BiSbO3 (P21)
functional: HSE06
remark: doubtful: it includes the strain energy of another functional's geometry
energy of mixing from Bi2O3 and Sb2O3 in the P21/c structure: -4.648 meV/atom